{"compound": "In3AsSbP", "space_group": "Cmc21", "method": "revPBE", "remark": "doubtful: it includes the strain energy of another functional's geometry", "E_mix (ref. In3AsSb2 and In3AsP2, both Cmc21) [meV atom⁻¹]": 14.81}